Simulation summary

r²SCAN+rVV10 predicts that Tl₄BaTe₃ [I4/mcm] has a formation energy of -0.77 eV per atom. r²SCAN+U gives Rb₂AgCeF₆ [P2₁/c] a formation energy of -3.15 eV per atom. DFT (r2SCAN) gives NpIr₂Ge₂ [P2₁/m] a formation energy of -0.73 eV per atom. DFT (PBE) gives Fe2O3 [P3121] a formation energy of -1.17 eV per atom. Measurements on Fe2O3 (trigonal, R-3c) find a formation enthalpy of -824 kJ/mol. r²SCAN+U+rVV10 predicts that β-titanium trichloride [P6₃/mcm] has a formation energy of -1.87 eV per atom. Experiment gives TiCl3 (phase not stated) a formation enthalpy of -170 kcal/mol. DFT (r2SCAN) predicts that CeIr₂Pt₂B₄ [P4̄] has a formation energy of -0.57 eV per atom. DFT (PBE) gives stannite copper manganese tin sulfide a formation energy of -0.41 eV per atom. r²SCAN+rVV10 predicts that Li₂SeBr₆ [P3̄1m] has a formation energy of -0.86 eV per atom.